At the rVV10 level, C2H4N4 (space group P2_1/c, #14) (at 1 GPa) shows a calculated band-gap energy of 4.60 eV.
According to HSE03, cadmium cyanamide (CdCN2) (space group R-3m, #166) has a calculated band-gap energy of 3.38 eV.
According to DFT-PBEsol, TlRbK2Cl4 (space group P2/m) has a calculated direct band gap of 4.054 eV.
At the PET-OMat-S (machine-learned potential) level, ordered Hg0.6Zn0.4Se0.4Te0.6 (space group Imm2, #44) shows a formation energy per atom of -0.32 eV per atom.
According to DFT-PBEsol, Fe3SnGe (space group R-3m, #166) (spins 120° order) has a net magnetization of 0.00 μB/atom.
In the lab, unstrained ZnIn2Se4 (defect chalcopyrite, I-4) shows a density of 5.44 g/cm³. According to HSE06+D3, zinc indium selenide (ZnIn2Se4) (space group R3m, #160) (+2% biaxial strain in the (0001) plane) has an a of 4.125 Å, a lattice parameter c of 38.30 Å, a mass per unit volume of 5.392 g/cc, an average nearest-neighbor distance of 2.576 Å, a minimum first-shell distance around Se of 2.449 Å and a longest Se–X distance (X = first-shell neighbor) of 2.848 Å.
At the DFT-r2SCAN level, Zr6CN4O (space group C2, #5) (-3% biaxial strain in the (001) plane) shows an a of 5.473 Å, a unit-cell edge length b of 9.498 Å, a lattice parameter c of 5.752 Å, a mass per unit volume of 7.391 g/cc, an average nearest-neighbor distance of 2.234 Å and a minimum first-shell distance around C of 2.214 Å.
According to DFT (LDA), TiPt3Ag2 (space group Cmmm) has a formation energy per atom of -0.43 eV per atom.